First-principles data

| crystal | case | theory | remark | energy change from the isolated neutral dangling bond and gaseous HF to the final state [eV] |
|---|---|---|---|---|
| DB_Si (back-bonded to 1 Ge + 1 O + 1 Si) in the near-interface region of SiO2/Si0.5Ge0.5(001) with Si0.5Ge0.5 strained in plane to Si | 0.7 Å into the Si0.5Ge0.5 from interface 2, total charge 0, reaction: Si• + HF → Si-F + H | r2SCAN+rVV10 | one path at one site in one model; the released atom ends up bonded, not free; an end point may not be fully relaxed; the path dips below its end; not checked against measurements | -0.91 |
| Ge dangling bond back-bonded to three Si atoms near the SiO2/relaxed Si0.75Ge0.25(001) interface | 0.5 Å into the Si0.75Ge0.25 from interface 2, total charge 0, reaction: Ge• + HF → Ge-F + H | LC-ωPBE | one path at one site in one model; the released atom ends up bonded, not free; the products have a lower arrangement; not checked against measurements | -0.09 |